Computed values

- alpha-Al2O3 (R-3c), interstitial Ir, charge +3, atom: Ir with 6 O at 1.98 to 2.08 Å and 2 Al at 2.26 to 2.56 Å, part of the defect: HSE06 ΔSCF on r2SCAN geometries (remark: such values missed their lab check, which had only other elements; metastable, as the same atoms form a lower defect; the frozen core may make Ir's shifts too large) Ir 4f binding energy minus that of iridium substituting for aluminum in charge state 0 1.91 eV